First-principles data

DFT (r2SCAN) predicts that Mo2CuBe3 in R-3m has a theoretical band gap of 0.00 eV.